We ran PET-OMat-S (machine-learned potential) on Ta4VMn5 (space group P4/mmm) (remark: without LO-TO splitting) and found that its highest zone-center phonon frequency is 334 cm⁻¹.